At the PBEsol level, a neutral V$_\text{Ni}$ center in spinel Ni$_{2}$GeO$_{4}$ (28 atoms per supercell) shows a mean outward shift of the defect site's first shell of neighbours of 0.088 Å and a largest shift of a host atom of 0.127 Å. At the PBE level, the (110) surface of ScAg2 in I4/mmm (5.0 Å film) shows a work function of 3.80 eV. According to PBEsol, Cu$_{3}$In$_{2}$AlO$_{6}$ (100) in C2/m (5.1 Å thin film) has an electron affinity of 4.48 eV. At the HSE06@PBE level, a sheet of monoclinic InSe in C2/m (1 layer) shows a computed smallest direct gap of 2.645 eV. Experimentally, bulk InSe (layered) has a smallest direct gap of 1.42 eV (optical). At the rVV10 level, GeGa$_{2}$Sb$_{2}$Te$_{7}$ in P3m1 shows a lattice constant a of 4.266 Å and a lattice constant c of 23.42 Å. According to r2SCAN, CoCO$_{3}$ in R-3c (remark: not the ground state) has a formation energy of -1.42 eV per atom. In experiments on CoCO3 (R-3c), the formation enthalpy is -1.5 eV/atom. According to PBEsol, a neutral V$_\text{In}$ center in MgInAlO$_{4}$ in Imma (28-atom cell, μ$_{i}$ = μ$_{i}$(pure element)) has a formation energy of 8.08 eV. At the HSE06 level, a Ni$_\text{Ti}$ center in BaSrTi$_{2}$O$_{6}$ in Amm2 (1 out of 8) shows a computed gap between filled and empty levels of 1.667 eV.